DFT results

r2SCAN ΔSCF on r2SCAN+rVV10 geometries gives an O atom (in C4H10AlO3; bonded to 2 O) of the adsorbed product of the step O-AlEt2* + O3 → O-AlEt(CH2CH2-OOOH)* (earlier: AlEt3 monomer binds at O-H and loses Et as C2H6) on hydroxyl-terminated α-Al2O3(0001) at a bridging OH coverage of 15.3 nm⁻² (areal coverage of 0.73 per square nanometer) (remark: not checked against measurements; the product may have lower forms; less sure, as electrons probably drifted into a level that the hole pulls down) a core-level O 1s binding-energy shift relative to O bonded to 2 O in gaseous O3 of -8.19 eV and a ΔEFS, final-state contribution to the O 1s BE shift relative to O bonded to 2 O in gaseous O3 of -2.63 eV.

r2SCAN ΔSCF gives an O atom (bonded to 1 Al at 1.77 Å and 3 Mo at 2.08 to 2.22 Å; 3.2 Å from the defect's centre; 1.3 Å outside the electrode's outer plane) at C on O's site (0.9 Å outside the electrode's outer plane) in a stack of sandwich of non-crystalline Al2O3 between molybdenum (110) slabs enriched in oxygen by 6.2 atoms per nm² (remark: atoms' shifts narrowly missed their lab check; one small model of the interface; the stack has a lower, rebuilt form; includes a wider rearrangement of the stack; atoms move off their sites; the shift's zero is unsure by a few tenths of an eV) an O 1s XPS peak shift toward higher binding energy relative to the mean line of defect-free a-Al2O3 at 3–5.5 Å from the metal of -0.78 eV.

HSE06 ΔSCF on r2SCAN geometries predicts that an O atom (neighbours Ga at 1.87 Å (which has 4 O), In at 2.08 Å (5 O), Zn at 2.08 Å (5 O), In at 2.20 Å (6 O)) in amorphous In-Ga-Zn oxide (In:Ga:Zn = 3:2:1) (defect-free, quenched sample 8) (remark: not checked against measurements; a learned potential made the glass) has an O 1s chemical shift in binding energy, referenced to the average of all O sites in the defect-free film of 0.59 eV.

PBEsol ΔSCF on r2SCAN+rVV10 geometries gives an O atom (in C5H14OSbSeSi; bonded to C and Sb; accepting an H bond from O) of the adsorbed product of the step O-Sb(OEt)2* + Se(SiMe3)2 → O-Sb(OEt)(Se(SiMe3))* + SiMe3(OEt) (earlier: Sb(OEt)3 binds at O-H and loses OEt as EtOH) on α-cristobalite SiO2 (101) with silanol number αOH = 4.9 nm⁻² (single silanols) (areal coverage of 0.61 per square nanometer) (remark: not checked against measurements; the product may have lower forms; less sure, as electrons probably drifted into a level that the hole pulls down) a core-level O 1s binding-energy shift (relative to O bonded to C and Sb in gaseous Sb(OEt)3) of 0.19 eV.

PBEsol ΔSCF on r2SCAN geometries predicts that a pair made of Zr replacing Ga and Zn replacing Ga in β-Ga2O3 (charge 0, on the Ga site with 6 O at 1.94 to 2.07 Å, atom: O with 1 Ga at 1.83 Å, 1 Zr at 1.97 Å and 1 Zn at 2.09 Å, 2.0 Å from the defect) (remark: such values missed their lab check) has an O 1s core-level shift relative to the same site in the perfect crystal of -0.07 eV and a ΔEB(O 1s) relative to the perfect-crystal O site average of -0.29 eV.

LAK ΔSCF on r2SCAN geometries gives an O atom (neighbours Zn at 1.90 Å (which has 4 O), Zn at 2.08 Å (4 O), In at 2.17 Å (5 O), In at 2.47 Å (5 O); 2.8 Å from the defect) at interstitial H (charge -1; as H on metal; nearest metals In at 1.9 Å, In at 2.0 Å, Zn at 2.9 Å, In at 3.1 Å and In at 3.1 Å) in amorphous In-Zn-O with In:Zn = 2:1 (remark: not checked against measurements; a learned potential made the glass; usually not the lowest form at this charge; without the cell's charged background, about 0.2 eV higher per unit of positive charge) an O 1s chemical shift in binding energy, referenced to the average of all O sites in the defect-free film of -0.74 eV.

HSE06 ΔSCF on r2SCAN+rVV10 geometries gives an O atom (in C2H5O; bonded to C, and to C of the surface) of reacted EtOH (split into C2H5O (on C) and H (on C)) on hydrogen-free diamond(100) (2×1) symmetric-dimer surface (areal coverage of 0.99 per square nanometer) (remark: not checked against measurements; other products may be lower) a ΔEB(O 1s) relative to O bonded to H and C in gas-phase EtOH of -0.91 eV.

PBEsol ΔSCF on HSE06 geometries gives an O atom (bonded to 2 Si at 1.60 to 1.61 Å with an angle of 138°; 5.3 Å from the defect's centre; 4.5 Å into the amorphous SiO2 from the interface) at an O vacancy (charge 0; 2.0 Å into the amorphous SiO2 from the interface) in a stack of monoclinic HfO2(001) film on an amorphous SiO2 substrate (remark: atoms' shifts narrowly missed their lab check; one small model of the interface; includes this model's interface dipole) an EB(O 1s) − mean EB(O 1s, interior of defect-free monoclinic HfO2) of 1.37 eV, an initial-state O 1s binding-energy shift with respect to the mean peak position inside the monoclinic HfO2 without the defect of -0.28 eV and a final-state (screening) contribution to the O 1s binding-energy shift with respect to the mean peak position inside the monoclinic HfO2 without the defect of 1.65 eV.